Simulation summary

When interstitial H (charge 0; as H on metal; nearest metals Zn at 1.7 Å, Ga at 2.0 Å, Zn at 3.3 Å, Zn at 3.7 Å and In at 3.7 Å) in amorphous InGaZnO4 of low density (4.75 g/cm³) is calculated with r2SCAN (remark: not checked against measurements; a learned potential made the glass; the structure isn't a minimum in HSE06; this form is never the stable one in HSE06), the standard deviation of the full EPR spectrum due to In, Ga and H hyperfine splittings is 14.5 mT, the rms EPR linewidth ΔB_rms (whole pattern, In, Ga and H hyperfine structure, top-contributing nucleus left out) is 11.3 mT and the spin participation number divided by the number of atoms in the cell (N ≈ 170) is 0.042.

We ran r²SCAN+rVV10//rev-vdW-DF2 on Mo(C2H5)F adsorbed on the Mo(110) surface (remark: the same calculation in rev-vdW-DF2 missed its lab check) and found that its reaction energy to form it from solid molybdenum and gaseous CH4, HF and H2 is -0.01 eV.

We ran ωB97M-V//ωB97X-D3(BJ) on dissociative electron attachment to gas-phase OsF5 yielding OsF4⁻ + F (remark: not checked against measurements) and found that its 0 K thermochemical threshold energy is -0.98 eV.

We ran PBEsol + Boltzmann transport with a constant relaxation time on ditantalum nitride (P-31m) (r2SCAN-relaxed structure) (remark: the same calculation in r2SCAN missed its lab check on Hall coefficients for a constant mean free path; so anisotropic that a polycrystal's value can lie far from the mean) and found that its low-field ordinary Hall constant at 295 K for a field applied along the a direction (positive if hole-like) is -1.95 ×10⁻¹⁰ m³/C, its 295 K low-field ordinary Hall coefficient (B along c, electrons negative, holes positive) is 0.730 ×10⁻¹⁰ m³/C and its directionally averaged low-field Hall coefficient R0 at T = 295 K is -1.05 ×10⁻¹⁰ m³/C.

When an antipolar o-Hf0.5Zr0.5O2 (201) film (Pbca, freestanding, 5 cation layers thick) (Miller indices referred to a 10.0 × 5.2 × 5.1 Å cell, alternating Hf and Zr planes, clean surface) is calculated with r²SCAN+rVV10 (remark: not checked against measurements; it may have no barrier to the lower form; only metastable), the effective coordination number in cation layer 1, counted from the surface with the higher vacuum level is 5.3, the effective coordination number in cation layer 2, counted from the surface with the higher vacuum level is 6.4, the effective coordination number in cation layer 3, counted from the surface with the higher vacuum level is 6.8, the effective coordination number in cation layer 4, counted from the surface with the higher vacuum level is 6.5 and the effective coordination number in cation layer 5, counted from the surface with the higher vacuum level is 4.9.

We ran harmonic transition-state theory on RPBE//rev-vdW-DF2 on formation of cyclo[CH2CH2CH2CH2CHCH]* and H* from cyclo[CH2CH2CH2CH2CH2CH]* on the Rh(111) facet and found that its lg(k_fwd/s⁻¹) at 200 °C is 8.0, its lg(k_fwd/s⁻¹) at 300 °C is 8.9, its lg(k_fwd/s⁻¹) at 400 °C is 9.5 and its common logarithm of the rate constant of the back reaction in s⁻¹ per site, at 300 °C and unit coverages is 6.1.

We ran ωB97X-D3(BJ) on gaseous Al(CH3CH(CH3)O)Cl2 and found that its permanent electric dipole moment (μ) is 2.37 D.

When dissociative ionization of gaseous VF5 into VF4 + F⁺ + 2 e⁻ by electron impact is calculated with r²SCAN-D4//ωB97X-D3(BJ) (remark: not checked against measurements; a structure keeps a stray imaginary mode), the 0 K thermochemical threshold energy is 20.90 eV.

We ran PBE0-D3(BJ) on r²SCAN+rVV10 geometries on the reaction Si-CH3 + HF → Si-F + CH4 of one molecule with one Si-CH3 bond in methyl-terminated OSG (SiCOH) with Me/Si = 1.0 (Si22C22O33H66 cell) (lowest among the bonds of this kind examined) (remark: barely checked against measurements; the glass is a bond-switching model; probably about 0.2 eV too low, to judge by coupled cluster on molecules) and found that its relative TS energy ΔETS (w.r.t. the gas-phase reactant and guest-free glass) is 1.43 eV.

When the second intermediate in the aqueous cleavage of the Si-C bond of SiF3-CH3 (a cluster model of a low-k organosilicate) by HF2⁻ (4 further explicit waters, etchant at 1 mol/L, associative path; at this point: adduct) is calculated with ωB97M-V/SMD//B3LYP-D4, the Wiberg bond order between the central Si and the leaving C is 0.70, the IAO partial charge of the central Si is 1.90 e and the IAO-derived partial atomic charge on the C being displaced is -0.93 e.

We ran ωB97M-V/SMD//B3LYP-D4 on the aqueous cleavage of the Si-N bond of SiF3-N(SiH3)2 (a cluster model of silicon nitride) by water (helped by NH4⁺) (3 additional explicit water molecules, 1 M etchant, associative mechanism) (remark: this method missed its lab check; in ωB97M-V/SMD it lies below a neighboring minimum, so is no barrier from that side) and found that its G(TS2) − G(separated reactants) for H transfer at 25 °C is 14.4 kJ mol⁻¹.

When interstitial Cl in BN (F-43m) is calculated with HSE06, the d_min(Cl–B), q = +1 is 1.60 Å, the d_min(Cl–B), q = 0 is 1.58 Å and the d_min(Cl–B), q = -1 is 1.62 Å.

When a Zn atom (neighbours O at 1.85, 1.87 and 1.97 Å; nearest metal Zn at 2.98 Å; 2.33 Å from the defect) at an O vacancy (charge +2; the missing O was bonded to 2 In and 2 Zn; nearest metals Zn at 2.3 Å, In at 2.5 Å, In at 2.7 Å, Zn at 3.1 Å and Zn at 3.2 Å) in amorphous InZnO_x (In/Zn = 1/1) is calculated with HSE06 ΔSCF on r²SCAN geometries (remark: not checked against measurements; a learned potential made the glass; without the cell's charged background, about 0.2 eV higher per unit of positive charge), the Zn 2p core-level binding energy shift relative to the Zn average in the defect-free film is 0.91 eV.

We ran r2SCAN on an In atom (neighbours O at 2.05, 2.08, 2.14, 2.17 and 2.19 Å; nearest metal In at 3.36 Å; 5.17 Å from the defect) at an O vacancy (charge +1; the missing O was bonded to 1 In, 1 Ga and 2 Zn; nearest metals Ga at 1.8 Å, In at 2.0 Å, Zn at 2.6 Å, Zn at 2.8 Å and Zn at 2.9 Å) in amorphous In-Ga-Zn-O (In:Ga:Zn = 3:1:2) (remark: a learned potential made the glass; the structure isn't a minimum in HSE06; this form is never the stable one in HSE06) and found that its s-projected atomic spin population (PAW sphere) is 0.002 electrons, its p-electron spin moment of the atom within its PAW sphere is 0.002 electrons and its net spin of d character in the atom's projector augmented-wave sphere is 0.001 electrons.

We ran RPBE on r²SCAN+rVV10 geometries on (0001)-oriented wurtzite AlN between shorted (110)-oriented molybdenum electrodes (12 cation layers, mismatch taken up by straining the bcc Mo, abrupt interfaces, no domain walls) (remark: the same calculation in HSE06 missed its lab check) and found that its n-type Schottky barrier with polarisation pointing away from the interface is 1.93 eV, its electron SBH at the interface on the head side of the polarization vector is 2.54 eV, its hole barrier height for polarization directed away from the interface is 2.42 eV and its p-type SBH (polarization into the interface) is 1.81 eV.

When the CoSi(100) slab with one Hf atom substituted at the Co site 0.1 Å below its Co/Si-terminated surface is calculated with r²SCAN+rVV10 on rescaled rev-vdW-DF2 geometries (remark: the same calculation in rev-vdW-DF2 missed its lab check on pure metals; the slab may have a lower magnetic state; the clean slab may be magnetic), the formation energy of substitutional Hf on the Co site, referenced to solid Hf and ferromagnetic solid Co is 0.50 eV.

When the recoil ejection of CuCl from the surface of initially bare Cu(110), then modified (added Cl: 1.4 per nm²) (kick along the outward normal to the group CuCl as a whole with ligands that it shared with its neighbours, which has 7 Cu-Cu and 1 Cl-Cu bonds to the surface and whose Cu lies 1.83 Å below the highest atom, 0.72 nm² cell at 0 K) is calculated with r2SCAN, the mean length of its Cu-Cu bonds to the surface (before the kick) is 2.53 Å, the pre-recoil Cl–Cu bond distance between the kicked species and the surface is 2.24 Å, the Cu-Cl bond length within the group (before the kick) is 2.24 Å, the Q_Bader(group) before recoil is -0.36 e, the pre-kick Bader charge of the kicked Cu is 0.20 e and the average Bader charge on the bonded Cu neighbours prior to recoil is 0.03 e.

We ran r2SCAN on wurtzite GaN with Zn on 8.33% of the cation sites and Ti on 8.33% of the cation sites ((0001) film at +2% biaxial strain, one quasi-random Ga40Zn4Ti4N48 cell, single domain) (remark: the same calculation in r2SCAN+rVV10 missed its lab check) and found that its piezoelectric modulus d33,f of a laterally clamped film along the surface normal is 3.71 pm/V.

When CsCl-type RuSi(110) slab with Ru/Si termination and a NO adsorbate layer (slab area 0.97 × 10⁻¹⁴ cm² per cell) is calculated with rev-vdW-DF2 (remark: not checked against measurements; at best metastable in rev-vdW-DF2; lies above a mixture of thinner and denser layers in rev-vdW-DF2), the average adsorption energy per adsorbate at a coverage of 13.4 nm⁻² (negative if bound) is -0.96 eV and the average adsorption energy per adsorbate at a coverage of 14.4 nm⁻² (negative if bound) is -0.95 eV.

We ran DD-r²SCAN on Sb_N in β-silicon nitride (N site with 3 Si ligands, mean bond length 1.74 Å, net spin moment 1 μB when the charge is -3 and 0 μB when it is -4) (remark: it has rearranged away from the named sites; one charge is never the lowest (negative U); an unsure charge correction; such values missed their lab check) and found that its lattice relaxation energy in charge state -3, starting from the relaxed structure of charge state -4 is 0.91 eV, its mean number of phonons emitted (Huang–Rhys factor) on relaxing in charge state -3 from the charge -4 geometry is 38, its effective mode energy in charge state -3, one-dimensional -3/-4 configuration coordinate is 19 meV, its lattice relaxation energy in charge state -4, starting from the relaxed structure of charge state -3 is 0.93 eV, its mean number of phonons emitted (Huang–Rhys factor) on relaxing in charge state -4 from the charge -3 geometry is 34 and its effective mode energy in charge state -4, one-dimensional -3/-4 configuration coordinate is 22 meV.

When SiPh(OMe)3 adsorbed on bare Co(0001) (adsorbed as the whole molecule, 0.68 per square nanometre) is calculated with vdW-DF2 (remark: the same calculation in r2SCAN+rVV10 missed its lab check), the adsorption energy (negative if bound) is -0.88 eV.

When t-HfO2 (space group P42/nmc) with uncompensated vacancies on 1.56% of the O sublattice (lattice-matched to the (111) plane of the polar phase at +2% biaxial strain, in its own lowest-energy orientation, Hf32O63 supercell) is calculated with r2SCAN (remark: the same calculation in r2SCAN+rVV10 missed its lab check; the tetragonal cell is distorted, and is tetragonal only on average), the average clamped static dielectric constant is 34.6, the static permittivity normal to the film at fixed strain, with its fourfold axis at about 55° to the film's normal is 26.8, the smallest principal static relative permittivity, strain-clamped is 17.4, the ε2^S (static, ε1^S ≤ ε2^S ≤ ε3^S, principal values) is 30.2 and the highest principal component of the static clamped-strain permittivity is 56.0.

When P21/c-phase HfO2 with 6.25% of the cation sites taken by Nb and 3.12% of the anion sites taken by N (fully relaxed, single Hf30Nb2O62N2 SQS) is calculated with PBEsol, the average clamped static dielectric constant is 19.2, the smallest principal static relative permittivity, strain-clamped is 15.4, the ε2^S (static, ε1^S ≤ ε2^S ≤ ε3^S, principal values) is 20.4 and the highest principal component of the static clamped-strain permittivity is 22.0.

When one HF molecule in a-SiCN:H (39 at.% H, Si36N22C28H54) (at the migration bottleneck of one glass model, centred 1.91 Å from the nearest atom before gas insertion, tightest contact 1.88 Å from guest H to host H) is calculated with rev-vdW-DF2 on r²SCAN+rVV10 geometries (remark: not checked against measurements; the glass is a bond-switching model; for the intact gas, which may also react with the glass), the permeation barrier (highest point on the lowest-barrier path through the glass, relative to the free gas) is -0.10 eV and the Ea for diffusion (highest transition state on the easiest route through the glass vs. the most stable site) is 0.63 eV.

When the reaction Ni(CH3NC(CH2)NCH3)(Me-amd)* → Ni(Me-amd)* + CH3NC(CH2)NCH3* on Si-terminated NiSi2(111) (Me-amd: N,N'-dimethylacetamidinate) is calculated with r²SCAN+rVV10//rev-vdW-DF2 (remark: the same calculation in rev-vdW-DF2 missed its lab check), the intrinsic activation energy of the surface step, from the adsorbed reactant is 0.15 eV.

When wurtzite-structure AlN containing 4.17 at.% boron and 4.17 at.% yttrium relative to total cations (σ = 0, monodomain, single SQS configuration, Al44B2Y2N48) is calculated with r²SCAN+rVV10 (remark: not checked against measurements), the second-order elastic constant C11 is 382 GPa, the second-order elastic constant C12 is 141 GPa, the second-order elastic constant C13 is 116 GPa, the second-order elastic constant C33 is 366 GPa and the second-order elastic constant C44 is 113 GPa.

When the reaction [C4H12NSi]* + Mo(PhEt)2 → [C4H12NSi]Mo(PhEt)* + PhEt (Mo(PhEt)2 = bis(ethylbenzene)molybdenum) at a full inhibitor layer of bis(dimethylamino)dimethylsilane (bound by SiMe2(NMe2)2 + H* → SiC4H12N* + C2H7N; 1.8 per nm²) on non-crystalline Al2O3 with 7.2 surface OH groups per square nanometer (in-plane cell area 1.11 nm², pressure of the gas 10 Pa) is calculated with transition-state theory on rev-vdW-DF2//r²SCAN+rVV10 (remark: not checked against measurements; crowded by its periodic images; from a constrained structure, not a true saddle; one patch of a glass that a learned potential made; the slab has a lower form; with estimated vibrations), the log10 of the site-normalised net rate (s⁻¹) at 150 °C, parallel reactions not considered is -22.7, the log10 of the site-normalised net rate (s⁻¹) at 250 °C, parallel reactions not considered is -18.1 and the log10 of the site-normalised net rate (s⁻¹) at 350 °C, parallel reactions not considered is -15.0.

When an isolated slab with 2 metal-atom layers built from bulk ferroelectric Pca21 ZrO2 in the (001) orientation (c as the polar axis, uptake of 2 H2O per surface plus transfer of 1 H⁺ from the positive to the negative surface, cell area 27 Å²) is calculated with one-shot HSE06 on r²SCAN+rVV10 orbitals and geometries (remark: this method missed its lab check; sensitive to the arrangement of H; the k-mesh can miss a band edge), the ionisation potential from the bulk valence band maximum at the positively polarised face is 6.97 eV and the bulk-referenced IP on the negative side of the polarization is 6.61 eV.

When an F atom (in C4F3; bonded to C; F-C 1.34 Å) of reacted hexafluorobutadiene (split into 3 × F (on Al and Ru) and C4F3 (on Al and Ru)) on clean (110) surface of RuAl (at a coverage of 1.00/nm²) is calculated with r²SCAN on r²SCAN+rVV10 geometries (remark: other products may be lower), the ground-state partial charge on F from Bader analysis is -0.65 e, the final-state partial charge on F from Bader analysis, including the charge of the core hole is 0.03 e and the extra electrons in the adsorbate's Bader volumes with the core hole relative to the ground state (overestimate of charge transfer) is 0.76.

We ran r²SCAN+rVV10 on the 8-formula-unit anatase TiO2 cell containing 2 Al_Ti and 1 oxygen vacancy (V_O) (lowest arrangement found, (101) film at -2% biaxial strain, space group P-1, the ideal anatase cell's axes) (remark: this method missed its lab check; the anatase cell is partly reconstructed; functionals give different space groups; for one orientation of the dopants; r2SCAN+rVV10 missed a lab check of how strain shifts anatase's soft mode) and found that its soft-mode frequency along the a axis is 357 1/cm, its frequency of the soft mode polarized along b is 132 1/cm, its soft-mode frequency (E ∥ c) is 333 1/cm, its soft-mode fraction of the ionic dielectric tensor component ε_ion,aa is 0.11, its relative contribution of the soft mode to the lattice dielectric constant along b is 0.12 and its soft-mode fraction of the ionic dielectric constant along c is 0.34.

We ran transition-state theory on r²SCAN+rVV10 on MoCl5 adsorbed on a full inhibitor layer of pyrrole (bound by pyrrole → C4H4N* + ½ H2; 4.7 per nm²) on clean (110) surface of tungsten (in-plane cell area 1.48 nm², pressure of the gas 10 Pa) (remark: not checked against measurements; each molecule is taken to wait as the bound ion; the adsorbed precursor is ionized, so this holds only at about one per cell; with estimated vibrations) and found that its log10(θ) at adsorption-desorption equilibrium for the intact molecule, 400 °C, reactions ignored is 0.0.

We ran optB86b-vdW on bilayer ZrSe2 in the antiparallel AbC CbA configuration (under -4% biaxial strain, stacking listed bottom to top, anions in uppercase) (remark: not checked against measurements; rough, as the gap is nearly or fully closed; sensitive to the choice of valence shells) and found that its energy referenced to the AbC AcB stacking order is 65.72 meV per unit cell and its interlayer separation measured between the facing planes of atoms is 3.523 Å.